DFT results

crystal	space group	functional	bulk modulus [GPa]
orthorhombic magnesium silicon arsenide (MgSiAs2)	Pna21	r²SCAN	65
rhombohedral Bi3ScO6	R-3	r²SCAN	74
HfSiAs	I4/mmm	r²SCAN	130
NiZnSn	F-43m	r²SCAN	109